Simulation summary

Compound & Space group & System & Functional & Remark & Result \\
\hline
alpha-quartz SiO2 & - & complex of an Al dopant on a Si site and an interstitial Li atom (Al_Si–Li_i), charge +1, spin 1/2, about C1 symmetry, nucleus: O with 1 Si at 1.69 Å and 1 Al at 1.82 Å, with the most spin & PBEsol on HSE06 geometries & HSE06, which gave the structure, may spread the hole too far & a_iso(¹⁷O) -16.7 MHz; uniaxial hyperfine constant b of the oxygen-17 nucleus (A∥ = a + 2b) -68.3 MHz; ¹⁷O quadrupole coupling constant -5.85 MHz; N↑ − N↓ in the atom's Voronoi cell 0.457 electrons \\
initially bare amorphous HfO2 surface with O replaced by 2 Cl (5.0 per nm²) & - & recoil ejection of HfCl4 from the surface, collective outward surface-normal recoil of 2.581 eV on HfCl4 with its co-shared ligands, 1 Hf-O, 1 Hf-Cl and 1 Cl-Hf substrate bonds, Hf 1.94 Å below the highest atom, 1.19 nm² cell, 0 K, one trajectory & r²SCAN molecular dynamics & may be off, as the trajectory didn't conserve energy well; a learned potential made the glass & peak restoring force F_max on HfCl4 2.28 eV/Å; upward displacement of the HfCl4 at maximum restoring force 0.38 Å; off-normal angle of the HfCl4 trajectory as it gets clear of the surface 30 degrees; in-plane COM kinetic energy of the outgoing HfCl4 as it escapes the surface 0.12 eV; kinetic energy of the HfCl4 group about its centre of mass as it comes free 0.36 eV; substrate kinetic energy as HfCl4 escapes from the surface 0.26 eV \\
Si(111)-2×2 with adatoms plus rest atoms, clean & - & surface Si atom (bonded to 3 Si, and to C of the adsorbate; 0.2 Å above the adsorbate-free surface's top heavy atom) beside intact adsorbed aniline, adsorbed at an areal density of 0.65/nm² & r²SCAN+rVV10 & the real surface's full reconstruction is left out & shortest Si–Si bond 2.43 Å; length of the longest silicon–silicon bond 2.59 Å; surface–adsorbate Si–C bond length 2.01 Å \\
interstitial H close to the interface of HfO2 on the In-terminated (001) surface of InAs & - & 1.3 Å into the InAs from interface 1, the upper cation-terminated (001) face of InAs against HfO2, bonded to 1 O at charge +1, bonded to 1 O at charge -1 & HISS & one site in one model; shallow levels aren't counted; its depth differs with its charge & stable charge state across the InAs band gap 1 e \\
free-standing α-PbO2-type (Pbcn) GeO2(110) slab with 2 cation layers & - & hkl relative to a 4.3 Å × 5.3 Å × 4.8 Å cell, unpassivated & PBEsol on r²SCAN+rVV10 geometries & not checked against measurements & specific surface energy (mean of both faces) 1.2 J m-2; total energy referenced to the bulk rutile structure (space group P42/mnm) 694.8 meV per cation; energy of the parent bulk crystal relative to bulk rutile (P42/mnm) 98.0 meV per cation; absolute vacuum-level difference between the two surfaces 0.00 eV \\
beta-Ga2O3 & C2/m, no. 12 & complex of an Al dopant on a Ga site and a Be dopant on a Ga site (Al_Ga–Be_Ga), charge +1, spin 1, on the Ga site with 4 O at a mean 1.84 Å and the Ga site with 6 O at a mean 2.00 Å, about C1 symmetry, nucleus: O with 1 Be at 1.73 Å and 2 Ga at 1.93 to 2.13 Å, 2.67 Å from the atom with the most spin & PBEsol on HSE06 geometries & - & a_iso(¹⁷O) -16.4 MHz; uniaxial hyperfine constant b of the oxygen-17 nucleus (A∥ = a + 2b) -42.8 MHz; ¹⁷O quadrupole coupling constant -5.52 MHz; N↑ − N↓ in the atom's Voronoi cell 0.560 electrons \\
wurtzite GaN & - & complex of a Mn dopant on a Ga site and an interstitial H atom (Mn_Ga–H_i), charge 0, spin 5/2, about C3v symmetry, nucleus: Ga with 4 N at 1.93 to 1.95 Å, 3.85 Å from the atom with the most spin, mean of 3 alike & r²SCAN on HSE06 geometries & - & ⁶⁹Ga quadrupolar coupling constant CQ 11.0 MHz; N↑ − N↓ in the atom's Voronoi cell 0.000 electrons \\
AlN(0001) surface with 3/4 of the topmost Al atoms terminated by OH and the remaining 1/4 by H2O & - & Cl atom (bonded to Al; accepting an H bond from O; one of 3 alike) of intact adsorbed AlCl3, adsorbed at an areal density of 1.00/nm² & r²SCAN ΔSCF on r²SCAN+rVV10 geometries & not checked against measurements; the slab has an unscreened polarization field; the surface is metastable, as it has a lower form; a bond of the surface opens & Cl 2p3/2 binding energy minus that of Cl bonded to Al in gaseous AlCl3 -3.80 eV; initial-state contribution to the chlorine 2p3/2 chemical shift from chlorine bonded to aluminum in AlCl3 vapour -2.54 eV; final-state component ΔE_final of the Cl 2p3/2 shift from Cl bonded to Al in AlCl3 gas -1.26 eV \\